wurtzite zinc oxide (No. 186), Mg–vacancy defect pair (Mg_Zn–Vac_Zn), charge -1, spin 1/2, about Cs symmetry, nucleus: Zn with 4 O at 1.96 to 1.99 Å, 4.81 Å from the atom with the most spin, mean of 2 alike / PBEsol on HSE06 geometries (remark: the isotropic part lacks core polarization) / a_iso(⁶⁷Zn): -2.58 MHz / axial hyperfine parameter b(⁶⁷Zn) (where A∥ = a + 2b): 0.38 MHz
InGaZnO4 (P2/m), Li on Zn's site next to a vacancy of O, Ga and Zn ordered in rows, charge 0, spin 1/2, on the O site with 3 In and 1 Zn at a mean 2.12 Å, about Cs symmetry, nucleus: Zn with 4 O at 1.97 to 2.03 Å, 4.85 Å from the atom with the most spin / DD-PBE0 on HSE06 geometries (remark: this charge is never the stable one; the isotropic part lacks core polarization) / a_iso(⁶⁷Zn): 9.70 MHz / axial hyperfine parameter b(⁶⁷Zn) (where A∥ = a + 2b): 0.36 MHz